Simulation summary

Within HSE06 fit to orders, Monte Carlo, infinite-layer CuCaO2 (transition: Néel) is found to have a Néel temperature TN from a fit to HSE06 energies of magnetic orderings of 311 K.